Simulation summary

| Crystal | Symmetry | Functional | Surface energy [J/m2] |
|---|---|---|---|
| Be9Nb2Ta(11-26) | R-3m | r2SCAN | 2.88 |